Calculated properties

Compound, Space group, Functional, Bulk modulus K [GPa]
MnSmCsSe3, Cmcm, r2SCAN+rVV10, 27
HgPd5P, P4/mmm, r²SCAN, 164
Pt3Rh3Nb2, Pmmm, r²SCAN, 276
YPd2Sn, P63/mmc, r²SCAN, 115